First-principles data

layered perovskite MgRb₂F₄ by PBEsol, Reuss's bound at 300 K => PBEsol Reuss bulk modulus K_R at room temperature 36.5 GPa
AlFe₈Mn₃S₁₆ [#115] by r²SCAN => maximum local moment m_max 3.74 μB, saturation magnetization 0.55 T, abs(P(E_F)) 98 %, energy gain of the FM state over the most stable alternative spin configuration -236 meV per magnetic atom
LuCs₃Cl₆ [#167] by GGA-PBE => density 3.20 g/cm^3, signed distance to the hull of all other phases (positive above) -18 meV atom⁻¹, E_coh per atom 3.69 eV atom⁻¹
GdKCs₂Cl₆ [#14] by GGA-PBE => ΔH_f -2.22 eV atom⁻¹
sodium ferrite [#122] by a study of an altermagnet's splitting in HSE06 (with r2SCAN's k-mesh correction) (remark: from a coarse k-mesh) => HSE06 mean altermagnetic band splitting 0.026 eV
CoTaSi [#62], spin polarisation off by r²SCAN => density 11.38 g/cm^3, E_coh per atom 6.46 eV atom⁻¹, D(E_F) 0.217 per eV per atom
PtGeTe [#198] by r2SCAN+rVV10 => V/N 20.6 Å³/atom
KCaO₇ [#5] by r²SCAN => magnetic moment per atom 0.11 Bohr magnetons per atom